DFT results

H-transfer step from adsorbed CH₃C(C)C(CH)CH₂ to the Ru(10-15) surface, CH₃C(C)C(CH)CH₂* → CH₃C(C)C(C)CH₂* + H*
functional: rev-vdW-DF2
stretched C-H bond length in the TS geometry (bond breaking): 1.41 Å
imaginary frequency of the transition state (magnitude, rigid slab): 437 cm-1
net adsorbate charge at the transition state from Bader analysis: -1.18 e

NiSi(111), Ni/Si-terminated: cyclo[CCHCHCHCH]* → cyclo[CCCHCHCH]* + H*
functional: rev-vdW-DF2
stretched C-H bond length in the TS geometry (bond breaking): 1.49 Å
imaginary frequency of the transition state (magnitude, rigid slab): 749 cm-1
net adsorbate charge at the transition state from Bader analysis: -1.70 e
zero-point vibrational energy correction to the forward reaction barrier: -0.19 eV

reaction cyclo[C(CH2CH3)CH2CHCHCHCH]* → PhEt* + H* on Mo(321), PhEt: ethylbenzene
functional: rev-vdW-DF2
stretched C-H bond length in the TS geometry (bond breaking): 1.45 Å
imaginary frequency of the transition state (magnitude, rigid slab): 920 cm-1
net adsorbate charge at the transition state from Bader analysis: -1.08 e
zero-point vibrational energy correction to the forward reaction barrier: -0.08 eV

loss of one H atom from adsorbed CH₃C(C)CH₂ to the surface, forming CH₂C(C)CH₂* and H*, on Al-terminated Al₃Ta(110)
functional: rev-vdW-DF2
stretched C-H bond length in the TS geometry (bond breaking): 1.91 Å
imaginary frequency of the transition state (magnitude, rigid slab): 481 cm-1
net adsorbate charge at the transition state from Bader analysis: -2.71 e
zero-point vibrational energy correction to the forward reaction barrier: -0.19 eV

the reaction CH2NH* → CHNH* + H* on Co/Si-terminated CoSi(100)
functional: rev-vdW-DF2
stretched C-H bond length in the TS geometry (bond breaking): 1.69 Å
imaginary frequency of the transition state (magnitude, rigid slab): 476 cm-1
net adsorbate charge at the transition state from Bader analysis: -0.68 e
zero-point vibrational energy correction to the forward reaction barrier: -0.16 eV

the reaction Ir(CH2CHCH2)* → Ir(CH2CCH2)* + H* on Ir(211)
functional: rev-vdW-DF2
stretched C-H bond length in the TS geometry (bond breaking): 1.49 Å
imaginary frequency of the transition state (magnitude, rigid slab): 798 cm-1
net adsorbate charge at the transition state from Bader analysis: -0.09 e
zero-point vibrational energy correction to the forward reaction barrier: -0.18 eV

H-transfer step from adsorbed CH₃CH₂CO to the Co(0001) surface, CH₃CH₂CO* → CH₃CHCO* + H*
functional: rev-vdW-DF2
stretched C-H bond length in the TS geometry (bond breaking): 1.53 Å
imaginary frequency of the transition state (magnitude, rigid slab): 884 cm-1
net adsorbate charge at the transition state from Bader analysis: -0.68 e
zero-point vibrational energy correction to the forward reaction barrier: -0.16 eV

step in which adsorbed CH₃ and adsorbed O react to give adsorbed CH₂ and adsorbed OH on Pt(111)
functional: rev-vdW-DF2
stretched C-H bond length in the TS geometry (bond breaking): 1.36 Å
length of the forming H-O bond in the transition state: 1.22 Å
imaginary frequency of the transition state (magnitude, rigid slab): 1330 cm-1
net adsorbate charge at the transition state from Bader analysis: -0.51 e
zero-point vibrational energy correction to the forward reaction barrier: -0.16 eV

the reaction CHCHCCHCHO* → CHCHCCHCO* + H* on Cu(111)
functional: rev-vdW-DF2
stretched C-H bond length in the TS geometry (bond breaking): 1.80 Å
imaginary frequency of the transition state (magnitude, rigid slab): 492 cm-1
net adsorbate charge at the transition state from Bader analysis: -1.05 e
zero-point vibrational energy correction to the forward reaction barrier: -0.20 eV

scission of chemisorbed CH₃N into adsorbed CH₂N and adsorbed H on CsCl-type RuSi(110) with Ru/Si termination
functional: rev-vdW-DF2
stretched C-H bond length in the TS geometry (bond breaking): 1.66 Å
imaginary frequency of the transition state (magnitude, rigid slab): 714 cm-1
net adsorbate charge at the transition state from Bader analysis: -0.97 e
zero-point vibrational energy correction to the forward reaction barrier: -0.14 eV

loss of one H atom from adsorbed CH₃C(CH₃)NCCH₃ to the surface, forming CH₃C(CH₂)NCCH₃* and H*, on Si-terminated CoSi₂(111)
functional: rev-vdW-DF2
stretched C-H bond length in the TS geometry (bond breaking): 1.65 Å
imaginary frequency of the transition state (magnitude, rigid slab): 986 cm-1
net adsorbate charge at the transition state from Bader analysis: -1.28 e
zero-point vibrational energy correction to the forward reaction barrier: -0.20 eV

step in which adsorbed CHNC(CH₃)NC and adsorbed O react to give adsorbed CNC(CH₃)NC and adsorbed OH on Rh(111)
functional: rev-vdW-DF2
stretched C-H bond length in the TS geometry (bond breaking): 1.46 Å
length of the forming H-O bond in the transition state: 1.17 Å
imaginary frequency of the transition state (magnitude, rigid slab): 1317 cm-1
net adsorbate charge at the transition state from Bader analysis: -1.13 e
zero-point vibrational energy correction to the forward reaction barrier: -0.16 eV

MoSi₂(10-11) surface reaction CH₂CHCCH* → CHCHCCH* + H* (hexagonal crystal structure, Si-terminated slab)
functional: rev-vdW-DF2
remark: a much lower path may exist
stretched C-H bond length in the TS geometry (bond breaking): 1.45 Å
imaginary frequency of the transition state (magnitude, rigid slab): 837 cm-1
net adsorbate charge at the transition state from Bader analysis: -2.77 e
zero-point vibrational energy correction to the forward reaction barrier: -0.14 eV

reaction Ni(dmap)2* → Ni(CH3N(CH3)CH2C(CH3)O)(dmap)* + H* on Ni-terminated δ-Ni2Si(100) (axes b < a < c), dmap: 1-dimethylamino-2-propoxide
functional: rev-vdW-DF2
remark: the barrier may be too low, as DFT didn't follow the whole path
stretched C-H bond length in the TS geometry (bond breaking): 1.63 Å
imaginary frequency of the transition state (magnitude, rigid slab): 478 cm-1
net adsorbate charge at the transition state from Bader analysis: -0.06 e
zero-point vibrational energy correction to the forward reaction barrier: -0.21 eV